Compound, System, Method, Remark, Average length of the stretching bonds [Å], Bond-projected interatomic force constant in Cartesian coordinates [eV/Å²]
low-cristobalite SiO2(101) (single-silanol coverage: 4.9 nm⁻²), "band of the antisymmetric Ga-C stretch of CH3 bonded to Ga (2 modes per cell) at the reacting site after the step Hf-O-H* + GaMe3 → Hf-O-GaMe2* + CH4 (earlier: HfCl4 binds at O-H and loses Cl as HCl, then H2O replaces the grafted group's Cl with OH, releasing HCl (three times)), A_cell = 1.6 nm²", r2SCAN+rVV10, the product may have lower forms, 1.949, 12.6